Simulation summary

We ran r2SCAN+rVV10 on a surface In atom (bonded to 5 O, and to O of the adsorbate; 0.9 Å below the adsorbate-free surface's top heavy atom) beside intact adsorbed MeOH on (111)-oriented bixbyite In₂O₃ with a bare surface (adsorption density 0.56 nm⁻²) and found that its shortest bond length In-O is 2.14 Å, its longest bond length In-O is 2.20 Å and its bond length In-O (to the adsorbate) is 2.33 Å.